compound	symmetry	system	theory	remark	result
Y2Nb2SiO9	C2/m	-	PBEsol	-	formation energy per atom -3.04 eV/atom
VCu3	Pmmn	-	MACE-MPA-0 (machine-learned potential)	-	Debye temperature from elastic constants 365.0 K
Cs2ZnSi	No. 63	under biaxial strain of -1% in the (001) plane	LDA	-	hole effective mass mh* harmonically averaged over directions 0.632 m_0
1T-silicon ditelluride	-	+3% strain applied along the [11-20] axis	BEEF-vdW	-	average volume per atom 29.6 Å³/atom
Li2CuSbS4	Pc	-1% biaxial strain in the (001) plane	HSE06	-	calculated electronic band gap 2.18 eV
RuGaCl6	R-3	-	HSE03	-	maximum site-projected spin moment 0.850 μ_B
DyGaH4F2	I4/mmm	-	PBEsol	-	maximum site-projected spin moment 4.734 μ_B
Rb2MoF6	P-3m1	-	PBEsol	-	reflectance R at λ = 589 nm 5.982 %; real part of the complex refractive index at 589 nm 1.647; k (589 nm) 0.000; real part of the complex refractive index at 193 nm 1.512; k (193 nm) 0.833
NaFeH3	No. 194	moments aligned in the same direction	r2SCAN	-	average volume per atom 10.2 Å³/atom
Hf2TaWCr8	P-4m2	-	r2SCAN	-	average volume per atom 13.9 Å³/atom
CaIrFeP2	No. 119	-	HSE06	doubtful: it includes the strain energy of another functional's geometry	formation energy per atom -0.66 eV/atom
CdZnS2	No. 115	under biaxial strain of -0.8% in the (110) plane	PBEsol	-	strain component in the direction normal to (110) 1.083 %